Q: What does HSE06 hybrid DFT give for Ba5SrSO5 [Cm]?
A: The density is 5.454 g cm⁻³, the mean NN distance is 2.621 Å, the lattice parameter a is 7.026 Å, the lattice parameter b is 11.86 Å, the c-axis lattice parameter is 6.897 Å and the ∠(a, c) of the conventional cell is 110.1 °.

Task: estimate the HSE06 hybrid DFT result for an Ag_Mg center (14-fold site) in BaMg6Sn2 [P4/mmm] (substitution level 1/24).
Answer: substitutional energy -0.21 eV

Task: estimate the HSE06 hybrid DFT result for the (010) surface of Co5NiGa6 [Cmmm] (12.0 Å film).
Answer: density of states N(E) averaged over approximately E_F ± 0.2 eV 0.166 states/eV per atom, spin polarization near the Fermi level 47.70 % and largest atomic spin magnetic moment 1.762 Bohr magnetons

Q: What does DFT (PBEsol) give for a Mn_Nb center in fergusonite LuNbO4 (doped with 12.5% manganese)?
A: The total spin moment m_s of the cell is 2 Bohr magnetons and the largest atomic spin magnetic moment is 1.502 Bohr magnetons.